DFT results

* product complex of the gas-phase ligand exchange Pt(CH3)2(cod) + AlCl3 → Pt(CH3)(cod)Cl + Al(CH3)Cl2, singlet; cod: 1,5-cyclooctadiene: ωB97X-D3(BJ) entropy at 298 K and 1 bar relative to the separated reactants -164.3 J/(mol K), Pt-Cl distance (additional bond between the two reactants) 3.13 Å, Pt-Cl Mayer bond order (additional bond between the two reactants) 0.17, total Hirshfeld charge on the first reactant's atoms 0.27 e
* reaction GeCl3(OAc)(g) → GeCl3(g) + OAc(g): ωB97M-V//ωB97X-D3(BJ) (remark: not checked against measurements) bond dissociation energy at 0 K 3.80 eV